amorphous In-Ga-Zn oxide (In:Ga:Zn = 3:2:1), In atom (neighbours O at 2.06, 2.07, 2.10 and 2.15 Å; H at 1.87 Å; nearest metal In at 3.32 Å; 1.87 Å from the defect) at an O vacancy holding one H (charge -1; as H on metal; the missing O was bonded to 3 In and 1 Ga; nearest metals Ga at 1.6 Å, In at 1.7 Å, In at 2.3 Å, In at 2.5 Å and Ga at 3.7 Å); HSE06 ΔSCF on r2SCAN geometries (remark: not checked against measurements; a learned potential made the glass; it may ionize in a larger cell; metals trap two of the electrons, and in HSE06 such forms are almost never as stable as charge +1; without the cell's charged background, about 0.2 eV higher per unit of positive charge); ΔEB(In 3d) with respect to the pristine-film In average: -0.06 eV